Simulation summary

monoclinic CaOBr [C2/m, No. 12]; optB88-vdW; hole effective mass (harmonic mean over directions): 1.246 m_e
monoclinic Cd2Sn2S3Se [Cm, No. 8]; GGA-PBEsol (remark: doubtful); hole effective mass (harmonic mean over directions): 0.356 m_e
orthorhombic K3F2Br [Immm, No. 71]; HSE (remark: doubtful); hole effective mass (harmonic mean over directions): 1.588 m_e
NbCoPb [F-43m]; TASK; hole effective mass (harmonic mean over directions): 1.225 m_e
monoclinic LiYI4 [C2/m, No. 12]; r2SCAN+D3(BJ) (remark: doubtful); hole effective mass (harmonic mean over directions): 1.029 m_e
tetragonal MgPb2ZnSe4 [P-42m, No. 111]; GLLB-SC; hole effective mass (harmonic mean over directions): 0.538 m_e
SrLiAs [P63/mmc]; r2SCAN+rVV10; hole effective mass (harmonic mean over directions): 0.279 m_e
SrGe2Se3 [P-3m1]; SCAN; hole effective mass (harmonic mean over directions): 0.283 m_e
tetragonal KNaLiVSe4 [I-4, No. 82]; GGA-PBEsol (remark: doubtful: two programs disagree under PBEsol); hole effective mass (harmonic mean over directions): 2.026 m_e
orthorhombic BiN2F5 [Immm, No. 71]; r2SCAN+D3(BJ) (remark: doubtful); hole effective mass (harmonic mean over directions): 6.733 m_e
tetragonal CaMgSbH [P4/nmm, No. 129]; mBJ; hole effective mass (harmonic mean over directions): 0.487 m_e
SnPb3S8 [R-3]; OFR2 (remark: doubtful: the gap is so narrow that the bands may be inverted); hole effective mass (harmonic mean over directions): 0.181 m_e
rhombohedral Pb3SnSTe3 [R3m, No. 160]; optB86b-vdW; hole effective mass (harmonic mean over directions): 0.125 m_e
orthorhombic In3AlP2Sb2 [Pmm2, No. 25]; r2SCAN+SOC; hole effective mass (harmonic mean over directions): 0.093 m_e
rhombohedral MgCd2ZnSe4 [R3m, No. 160]; GGA-PBEsol; hole effective mass (harmonic mean over directions): 0.244 m_e; isotropic shear modulus μ (Hill approximation): 17.10 GPa; Hill Young's modulus E_H: 46.30 GPa; second-order elastic constant C11: 79.63 GPa; second-order elastic constant C12: 40.50 GPa
Li3SbO4 [P-43n]; AM05 (remark: doubtful); hole effective mass (harmonic mean over directions): 1.642 m_e
tetragonal MgAu2Se4 [I41/a, No. 88]; r²SCAN; hole effective mass (harmonic mean over directions): 0.814 m_e
MgHfIrIn [F-43m]; GGA-PBEsol; hole effective mass (harmonic mean over directions): 0.552 m_e; isotropic shear modulus μ (Hill approximation): 52.21 GPa; Hill Young's modulus E_H: 140.2 GPa; second-order elastic constant C11: 172.0 GPa; second-order elastic constant C12: 135.8 GPa
rhombohedral KHSe [R3m, No. 160]; LDA; hole effective mass (harmonic mean over directions): 0.653 m_e; second-order elastic constant C11: 31.24 GPa; second-order elastic constant C12: 17.83 GPa; second-order elastic constant C13: 12.61 GPa; second-order elastic constant C33: 22.80 GPa
orthorhombic MgHgBeS3 [Imm2, No. 44]; r²SCAN; hole effective mass (harmonic mean over directions): 0.541 m_e
trigonal KGeO6I [P312, No. 149]; r²SCAN (remark: doubtful); hole effective mass (harmonic mean over directions): 4.942 m_e
tetragonal ScGa2AlN4 [I-4, No. 82]; GAM; hole effective mass (harmonic mean over directions): 2.793 m_e
rhombohedral ZnAlBiTe [R3m, No. 160]; LDA (remark: doubtful: the gap is so narrow that the bands may be inverted); hole effective mass (harmonic mean over directions): 0.051 m_e
rhombohedral KAl2NbO6 [R3, No. 146]; LDA (remark: doubtful); hole effective mass (harmonic mean over directions): 3.556 m_e
monoclinic SrSnTe2 [Cm, No. 8]; r²SCAN; hole effective mass (harmonic mean over directions): 0.199 m_e
monoclinic Rb3La3S3Te2Se [Cm, No. 8]; r²SCAN; hole effective mass (harmonic mean over directions): 0.775 m_e
CaMgPH [R-3m]; r²SCAN; hole effective mass (harmonic mean over directions): 0.429 m_e
trigonal Cd3ZnTe4 [P3m1, No. 156]; GLLB-SC; hole effective mass (harmonic mean over directions): 0.229 m_e
tetragonal BaMgBiH [P4/nmm, No. 129]; GGA-PBEsol; hole effective mass (harmonic mean over directions): 0.220 m_e; isotropic shear modulus μ (Hill approximation): 23.50 GPa; Hill Young's modulus E_H: 57.02 GPa; second-order elastic constant C11: 79.73 GPa; second-order elastic constant C12: 15.85 GPa
orthorhombic GaAlPSb [Pmm2, No. 25]; LDA (remark: doubtful: the gap is so narrow that the bands may be inverted); hole effective mass (harmonic mean over directions): 0.162 m_e
rhombohedral ZrSn3S8 [R-3m, No. 166]; r2SCAN+D3(BJ); hole effective mass (harmonic mean over directions): 1.002 m_e
rhombohedral CaGeF6 [R-3m, No. 166]; GGA-PBEsol; hole effective mass (harmonic mean over directions): 2.621 m_e; ΔE (vs. R-3 phase): 82.82 meV per atom